DFT results

SevenNet-0+D3(BJ) (machine-learned potential) gives AcScSeO6 [#149] a shear modulus (Hill average) of 44.40 GPa, a Young's modulus (Hill average) of 116.7 GPa, an elastic constant C11 of 195.7 GPa, an elastic constant C12 of 97.90 GPa, an elastic constant C13 of 63.52 GPa and an elastic constant C33 of 133.8 GPa.
EV93 gives AlIn3AsSb3 [#8] a calculated band gap of 0.44 eV.